Calculated properties

r²SCAN run on Hf3Si3N8 in R-3m, rhombohedral finished: hole mass (harmonic mean over directions) = 0.652 m_e
HSEsol run on PtIn4 in Pm-3m, cubic finished: calculated band gap = 0.00 eV
r²SCAN run on Pb4CdS3Se2 in I4mm, tetragonal (remark: without LO-TO splitting) finished: highest zone-center phonon = 221 cm-1
HSE06 run on BaAgSiGe2 in I4mm finished: calculated band gap = 0.00 eV
HSE06+BSE run on Cs2HfF6 in P-3m1 finished: binding energy of the lowest direct exciton = 3.073 eV, energy of the lowest bright exciton = 6.874 eV, refractive index at 589 nm with excitons = 1.602
PET-OMat-S (machine-learned potential) run on Ir2CuSn in Fm-3m, cubic finished: bulk modulus = 204 GPa
HSE12s run on Al4Se3Po2 in C2/m finished: calculated band gap = 0.00 eV
TASK run on alpha-SnSe in Pnma, +2.25% shear strain between [010] and [100] (remark: doubtful: the cell may not be fully relaxed) finished: calculated band gap = 1.41 eV [measured: unstrained SnSe (Pnma): band gap = 0.9 eV (indirect)]
HSE06 run on PtPdCuSn in I-4m2, tetragonal finished: calculated band gap = 0.00 eV
GAM run on BaCu2Se2 in P-3m1, trigonal, in the SrCu2Se2 lattice (remark: without LO-TO splitting) finished: highest zone-center phonon = 178 cm-1
HSE06 run on PtCo3Ge2 in P4mm, tetragonal finished: density of states within about 0.4 eV of the Fermi level = 0.314 states/eV per atom, spin polarisation near the Fermi level = 3.01 %, largest spin moment on one atom = 2.009 μB
LDA run on Al3As2Sb in P3m1 finished: electron effective mass = 0.09 m_e